{"formula": "Sr2In2GaPb", "sg": "P3m1", "case": "Va_Pb^{0} defect, supercell of 24 atoms", "xc": "PBE", "DOS near EF (about ±0.4 eV) [states/eV per atom]": 0.538}
{"formula": "SnSi", "sg": "I-4m2", "xc": "PBE", "DOS near EF (about ±0.4 eV) [states/eV per atom]": 0.425, "mixing enthalpy (reference states: Sn and Si, both in space group I41/amd) [meV per atom]": 193.3}
{"formula": "PbSnS3", "sg": "R3m", "case": "In substituting for Pb, under +0.8% of biaxial strain in the (0001) plane (on the ordered crystal's own axes), 25% In", "xc": "LDA", "DOS near EF (about ±0.4 eV) [states/eV per atom]": 0.244}
{"formula": "TiSnSe4", "sg": "P-3m1", "case": "Nb_Ti defect, biaxial ε∥ = +1% on (0001), doping level 1/4", "xc": "PBE", "DOS near EF (about ±0.4 eV) [states/eV per atom]": 0.321}
{"formula": "TiMoTe4", "sg": "P-6m2", "case": "vanadium incorporated on the Mo sublattice, 1-in-4 replacement", "xc": "rev-vdW-DF2", "DOS near EF (about ±0.4 eV) [states/eV per atom]": 0.595}
{"formula": "Hf2V2GeSi", "sg": "P4mm", "case": "neutral vanadium self-interstitial, supercell of 24 atoms", "xc": "revPBE", "DOS near EF (about ±0.4 eV) [states/eV per atom]": 0.566}
{"formula": "Al3In", "sg": "I4/mmm", "case": "Pb_In defect, 1-in-9 replacement", "xc": "PBE", "remark": "doubtful", "DOS near EF (about ±0.4 eV) [states/eV per atom]": 0.391}
{"formula": "TaNbW2", "sg": "P2/m", "case": "Zr_Ta defect, 25% Zr doping", "xc": "PBEsol", "DOS near EF (about ±0.4 eV) [states/eV per atom]": 0.769}
{"formula": "In2Ga2As3Sb", "sg": "R3m", "case": "Va_As^{0} defect (next to 3 Ga and 1 In), supercell of 32 atoms", "xc": "LDA", "remark": "doubtful", "DOS near EF (about ±0.4 eV) [states/eV per atom]": 0.134}
{"formula": "AgCuF4", "sg": "P21/c", "xc": "LDA", "DOS near EF (about ±0.4 eV) [states/eV per atom]": 0.618}
{"formula": "NiSi2 (nickel disilicide)", "sg": "Fm-3m", "case": "Si_Ni^{0} defect, supercell of 24 atoms", "xc": "LAK", "DOS near EF (about ±0.4 eV) [states/eV per atom]": 0.245}
{"formula": "hexagonal Mg2Ni", "sg": "P6222", "xc": "PBEsol", "DOS near EF (about ±0.4 eV) [states/eV per atom]": 0.501}
{"formula": "δ-AuSn", "case": "(11-20)-oriented surface, thickness t = 8.6 Å", "xc": "PBE", "DOS near EF (about ±0.4 eV) [states/eV per atom]": 0.461}
{"formula": "TaSiC2", "sg": "P3m1", "case": "Al_Si defect (site 3 of 3), 11.1% Al doping", "xc": "PBE", "DOS near EF (about ±0.4 eV) [states/eV per atom]": 0.335}
{"formula": "CdSnSb2", "sg": "R3m", "case": "Ga_Cd defect, 1-in-7 replacement", "xc": "PBEsol", "DOS near EF (about ±0.4 eV) [states/eV per atom]": 0.216}
{"formula": "Nb3CN2", "sg": "P-6m2", "xc": "AM05", "DOS near EF (about ±0.4 eV) [states/eV per atom]": 0.390}
{"formula": "Pt8GeSi7", "sg": "Pm", "xc": "PBEsol", "DOS near EF (about ±0.4 eV) [states/eV per atom]": 0.250}
{"formula": "HfCoNiSi2", "sg": "C2/m", "case": "Va_Hf^{0} defect, supercell of 30 atoms", "xc": "PBEsol", "DOS near EF (about ±0.4 eV) [states/eV per atom]": 0.617}
{"formula": "SbNbS4", "sg": "P-6m2", "case": "W_Nb defect, 1-in-4 replacement", "xc": "PBE+D3(BJ)", "DOS near EF (about ±0.4 eV) [states/eV per atom]": 0.479}
{"formula": "HfNb2TiSi4", "sg": "R3m", "xc": "vdW-DF-cx", "DOS near EF (about ±0.4 eV) [states/eV per atom]": 0.556}
{"formula": "NbMo3S5Se3", "sg": "P3m1", "case": "Va_Se^{0} defect (site 1 of 3), supercell of 36 atoms", "xc": "LDA", "DOS near EF (about ±0.4 eV) [states/eV per atom]": 0.258}
{"formula": "TiTa3C3", "sg": "R3m", "case": "P_C defect (site 1 of 3), 8.33% P doping", "xc": "LDA", "DOS near EF (about ±0.4 eV) [states/eV per atom]": 0.427}
{"formula": "MnNiGe", "sg": "P63/mmc", "case": "-2% biaxial strain in the (0001) plane, indexed on the ordered cell", "xc": "SCAN", "DOS near EF (about ±0.4 eV) [states/eV per atom]": 0.544, "spin polarisation in the vicinity of the Fermi level [%]": -38.03, "largest local spin magnetic moment μ_spin [μB]": 3.504}
{"formula": "Ni3Ti-type HfPd3", "case": "Va_Hf^{0} defect (site 1 of 2), supercell of 32 atoms", "xc": "r2SCAN", "DOS near EF (about ±0.4 eV) [states/eV per atom]": 0.401}